Within PBEsol, the (110) surface of ZrTiNbN3 [I4mm] (4.4 Å film) is found to have an E_surf of 1.44 J m-2.
Within SCAN, the (100) surface of MgHgZnS3 [Imm2] (7.9 Å film) (remark: doubtful: it includes the strain energy of another functional's geometry) is found to have an E_surf of 0.45 J m-2.
Within r²SCAN, the (110) surface plane of Zr₂NbAu [No. 123] (film thickness 4.8 Å) is found to have an E_surf of 1.67 J m-2.
The (101̄0) surface plane of Au₇Cu₂ [No. 189] (film thickness 6.7 Å) was studied in r²SCAN, where its E_surf equals 1.16 J m-2.
Within HSE12s+SOC, the (100) surface plane of PtAg₃ [No. 139] (film thickness 8.1 Å) (remark: doubtful: it includes the strain energy of another functional's geometry) is found to have an E_surf of 1.03 J m-2.
The (101) surface plane of Ti₃Nb₂Ru₅ [No. 123] (film thickness 6.0 Å) was studied in PET-OMat-S (machine-learned potential), where its E_surf equals 2.60 J m-2.
The (101̄1) surface plane of ZrFe₆Ge₆ [No. 191] (film thickness 3.8 Å) was studied in PBEsol (remark: not the ground state), where its E_surf equals 1.67 J m-2.
Within LDA, the (11-20) surface of SrMgAu2Ge2 [P-3m1] (6.6 Å film) (remark: doubtful: it includes the strain energy of another functional's geometry) is found to have an E_surf of 1.02 J m-2.
The (001) surface plane of MnSi₂ [No. 139] (film thickness 14.6 Å) was studied in r²SCAN (remark: doubtful), where its E_surf equals 2.14 J m-2.
The (001) surface plane of Pb₂SeTe [No. 129] (film thickness 12.6 Å) was studied in PBEsol, where its E_surf equals 0.20 J m-2.
The (112̄0) surface plane of Ni₆In₂SnSb [No. 187] (film thickness 8.3 Å) was studied in HSE06 (remark: doubtful: it includes the strain energy of another functional's geometry), where its E_surf equals 1.21 J m-2.
The (100) surface plane of Rb₃AuSn₄ [No. 59] (film thickness 17.7 Å) was studied in LDA (remark: doubtful: it includes the strain energy of another functional's geometry), where its E_surf equals 0.34 J m-2.